crystal, symmetry, functional, orbital moment of Pd for a-axis magnetisation [μ_B], orbital contribution to the Pd magnetic moment with spins oriented along the c axis [μ_B]
Ni5Pd, Pmmn, r2SCAN + spin-orbit coupling, 0.025, 0.025